Simulation summary

| Formula | Space group | System | Theory | Remark | Workfunction [eV] |
|---|---|---|---|---|---|
| Ni3Sn2Sb (100) | Cmcm | slab thickness = 5.9 Å | r2SCAN | - | 4.49 |
| Mn2FeAs (110) | F-43m | slab thickness = 8.0 Å | PBEsol | doubtful | 4.54 |
| DyNiIn2 (001) | Cmcm | slab thickness = 3.7 Å | MS-PBEl | - | 3.81 |
| LaScPd2 (110) | P4/mmm | slab thickness = 11.9 Å | LDA | - | 3.17 |
| Hf4ZrC5 | I4/mmm | (110) surface, 6.9 Å film | HSE06 | - | 3.84 |
| VSe5 | Cmcm | 2D slab, 2 monolayers | MS-B86bl | doubtful | 4.36 |
| OsBiSe (001) | P2_1/c | slab thickness = 12.0 Å | optPBE-vdW | - | 4.63 |
| Mg2LaPt | Cmcm | (010) surface, 5.2 Å film | PBEsol | - | 2.80 |
| BaSr | - | (001) film, about 10 Å thick, with Eu for the outermost Sr | PBEsol | - | 2.42 |
| Sc3S2 (0001) | R-3c | slab thickness = 8.8 Å | mBEEF | - | 4.23 |
| Ba4Au3 (0001) | R-3m | slab thickness = 9.1 Å | r²SCAN+rVV10 | - | 2.31 |
| La3Ga2Ge4 | - | (001) thin film, roughly 8 angstroms thick, using the ordered phase's crystallographic axes, outermost gallium atoms replaced by tin | optB88-vdW | - | 3.91 |